## tetragonal Lu$_{2}$SnO (P4/nmm, tetragonal), uniaxially strained by +4.5% along [110], zero transverse strain
r2SCAN meta-GGA results
DOS near E$_{F}$ (about ±0.2 eV): 0.118 states/eV per atom
E(ε) − E(0): 24.35 meV per atom
σ (uniaxial, tension positive): 8.417 GPa

## InGeP (P3m1)
PET-OMat-S (machine-learned potential) results
remark: without LO-TO splitting
maximum zone-center phonon frequency (no LO-TO splitting): 343 cm⁻¹

## Hf4C3N (Cmmm)
r2SCAN meta-GGA results
compression modulus: 264 GPa

## monoclinic PbSn$_{5}$Te$_{6}$ (C2/m, monoclinic)
PET-OMAD-S (machine-learned potential) results
formation enthalpy: -0.31 eV per atom

## monoclinic ordered Mg$_{0.75}$Zn$_{0.25}$S$_{0.75}$Te$_{0.25}$ (Pm, monoclinic)
r2SCAN meta-GGA results
formation enthalpy: -1.34 eV per atom

## BaCaF2 (R-3m)
PET-MAD-S 1.6 (machine-learned potential) results
elastic stiffness constant C$_{44}$: 22.31 GPa
ν (Hill average): 0.260
isotropic aggregate V$_{P}$: 4.656 km s⁻¹
v$_{t}$ (polycrystal): 2.651 km s⁻¹
Debye temperature (elastic): 293.8 K

## O3-NaScO$_{2}$
GW (G0W0 from PBEsol) results
calculated min. direct gap: 6.863 eV

## rhombohedral LaCuF$_{6}$ (R$\bar{3}$m, rhombohedral)
r2SCANh results
highest spin moment of any atom: 1.213 μB

## trigonal TiNbNi$_{2}$Zn$_{2}$ (P$\bar{3}$m1, trigonal)
r2SCAN meta-GGA results
lattice parameter a: 4.256 Å
unit-cell parameter c: 5.134 Å
crystal density: 8.020 g/cc
average distance from each atom to its closest neighbor: 2.494 Å

## tetragonal Ni$_{4}$CoAl$_{5}$ (P4/mmm, tetragonal)
SevenNet-0 (machine-learned potential) results
elastic stiffness constant C$_{44}$: 73.89 GPa
ν (Hill average): 0.380
isotropic aggregate V$_{P}$: 6.239 km s⁻¹
v$_{t}$ (polycrystal): 2.741 km s⁻¹
Debye temperature (elastic): 403.0 K

## orthorhombic ordered Sc$_{3}$Te$_{0.5}$Se$_{0.5}$ (Amm2, orthorhombic)
LAK results
DOS near E$_{F}$ (about ±0.2 eV): 0.999 states/eV per atom

## C2H5F6N2Bi (P21/c)
HSE06+D3 results
conduction-band effective mass: 2.14 m_0

## geikielite (MgTiO$_{3}$)
TASK results
calculated energy gap: 4.58 eV
experiment: band gap 3.7 eV (298 K)

## cubic RuSi$_{2}$ (Fm$\bar{3}$m, cubic)
r2SCAN meta-GGA results
calculated energy gap: 0.00 eV

## trigonal BaZn$_{2}$Bi$_{2}$ (P$\bar{3}$m1, trigonal)
DFT (PBEsol) results
DOS near E$_{F}$ (about ±0.2 eV): 0.088 states/eV per atom
elastic stiffness constant C$_{11}$: 71.51 GPa
elastic stiffness constant C$_{12}$: 23.97 GPa
elastic stiffness constant C$_{13}$: 27.03 GPa
elastic stiffness constant C$_{33}$: 61.50 GPa
elastic stiffness constant C$_{44}$: -10.07 GPa

## orthorhombic Sr$_{2}$RhZn (Amm2, orthorhombic)
TM results
remark: doubtful: it includes the strain energy of another functional's geometry
energy relative to the R3m phase: 56.62 meV per atom

## tetragonal Np$_{2}$Te$_{5}$ (P4$_{2}$/nmc, tetragonal), [110] axis strained uniaxially by +1.5%
mBEEF results
remark: doubtful: the k-mesh, or the interpolation on it, may be too coarse
highest spin moment of any atom: 3.638 μB

## orthorhombic Bi$_{3}$InS$_{6}$ (Cmc2$_{1}$, orthorhombic)
HSE06 hybrid DFT results
calculated energy gap: 2.24 eV

## orthorhombic La$_{2}$Cd$_{2}$Ge (Cmcm, orthorhombic)
MACE-MPA-0 (machine-learned potential) results
cell volume per atom: 28.5 Å^3/atom

## Mn2Co21B6 (Fm-3m)
r2SCAN meta-GGA results
net spin moment: 1.24 μ_B/atom

## Si24H56BiI9N4 (P-1)
r2SCAN meta-GGA results
compression modulus: 3 GPa

## SO3 (P21/c), +2% uniaxial strain along [001], other dimensions held
r2SCAN+D3(BJ) results
conduction-band effective mass: 0.80 m_0

## monoclinic Mg$_{3}$Zn$_{2}$CdS$_{3}$Se$_{3}$ (Cm, monoclinic)
DFT (PBEsol) results
conduction-band effective mass: 0.17 m_0

## Pd4NiCoSn2 (Pmmm)
DFT (PBEsol) results
DOS near E$_{F}$ (about ±0.2 eV): 0.784 states/eV per atom
spin polarization ratio near the Fermi energy: -73.87 %
highest spin moment of any atom: 1.090 μB

## hexagonal Co$_{3}$GaGe$_{2}$ (P6/mmm, hexagonal)
r2SCAN meta-GGA results
calculated energy gap: 0.00 eV

## rhombohedral SrPb$_{2}$Br$_{6}$ (R$\bar{3}$m, rhombohedral)
r2SCAN0 results
calculated min. direct gap: 4.467 eV

## cubic Cr$_{6}$AlP (Pm$\bar{3}$, cubic)
AM05 results
calculated energy gap: 0.00 eV

## Hg4As3P5 (P1)
HSE06 hybrid DFT results
calculated min. direct gap: 1.566 eV

## orthorhombic TaMnIr$_{2}$ (Pmmm, orthorhombic), P = 8 GPa
r2SCAN meta-GGA results
remark: not the ground state
net spin moment: 0.09 μ_B/atom

## tetragonal CoPtNi$_{2}$Si$_{4}$ (I4mm, tetragonal)
optB88-vdW results
DOS near E$_{F}$ (about ±0.2 eV): 0.362 states/eV per atom

## tetragonal MnCo$_{4}$Al$_{5}$ (P4/mmm, tetragonal)
PBEsol+SOC results
calculated energy gap: 0.00 eV

## tetragonal NbCo$_{4}$Al$_{3}$ (I4/mmm, tetragonal), under biaxial strain of +1% in the (001) plane
DFT (PBEsol) results
cell volume per atom: 12.2 Å^3/atom